DFT results

We ran PET-OMat-S (machine-learned potential) on a (100)-oriented Ga2Sn2Bi surface (space group I4/mmm) (thickness t = 7.7 Å) and found that its surface energy σ is 0.29 J/m².
When the (10-10) surface of LiSnS2 (space group R-3m) (6.5 Å film) is calculated with r2SCAN meta-GGA, the surface energy σ is 0.32 J/m².
When the (100) surface of InAu7Ge2 (space group I4/mmm) (8.7 Å film) is calculated with HSE06 hybrid DFT (remark: doubtful: it includes the strain energy of another functional's geometry), the surface energy σ is 0.46 J/m².
We ran WC on a (100)-oriented Sc2Pt5Zn surface (space group Pbam) (thickness t = 11.1 Å) (remark: doubtful: it includes the strain energy of another functional's geometry) and found that its surface energy σ is 2.35 J/m².
When the (11-20) surface of CsScS2 (space group P63/mmc) (3.8 Å film) is calculated with r2SCAN meta-GGA, the surface energy σ is 0.25 J/m².
When a (010)-oriented Ti2Ta2Zn surface (space group Fmmm) (thickness t = 4.3 Å) is calculated with HSE06 hybrid DFT (remark: doubtful: it includes the strain energy of another functional's geometry), the surface energy σ is 2.06 J/m².
When a (10-10)-oriented Y3Sb2S surface (space group P-3m1) (thickness t = 10.8 Å) is calculated with HSE03 (remark: doubtful: it includes the strain energy of another functional's geometry), the surface energy σ is 1.39 J/m².
We ran DFT (PBEsol) on the (101) surface of ScTa4Fe5 (space group P4/mmm) (8.9 Å film) and found that its surface energy σ is 3.11 J/m².
When the (101) surface of TaRh (space group P4/mmm) (9.1 Å film) is calculated with r2SCAN+SOC (remark: doubtful: the cells may differ in a second way, such as a distortion that only some of them made, so their differences needn't come from the stated change), the surface energy σ is 2.50 J/m².
When a (001)-oriented HfTaGe surface (space group P4/nmm) (thickness t = 22.2 Å) is calculated with PET-OMat-S (machine-learned potential), the surface energy σ is 1.65 J/m².
We ran DFT (PBEsol) on a (11-20)-oriented FeCoPt surface (space group P-6m2) (thickness t = 6.1 Å) and found that its surface energy σ is 2.22 J/m².
We ran HSE12s on the (001) surface of Ru6Al5P (space group Immm) (18.8 Å film) (remark: doubtful: it includes the strain energy of another functional's geometry) and found that its surface energy σ is 2.64 J/m².
We ran vdW-DF2 on the (101) surface of Ta5Mo4Ni (space group P4/mmm) (9.4 Å film) (remark: doubtful: it includes the strain energy of another functional's geometry) and found that its surface energy σ is 2.81 J/m².
When a (100)-oriented Ta4Mo surface (space group I4/m) (thickness t = 14.6 Å) is calculated with EAM (force field), the surface energy σ is 2.39 J/m².
We ran HSEsol on a (110)-oriented W2Co3Pt4 surface (space group C2/m) (thickness t = 10.3 Å) (remark: doubtful: it includes the strain energy of another functional's geometry) and found that its surface energy σ is 2.97 J/m².
We ran DFT (PBEsol) on a (11-20)-oriented GaAl2BP4 surface (space group P3m1) (thickness t = 9.2 Å) and found that its surface energy σ is 0.58 J/m².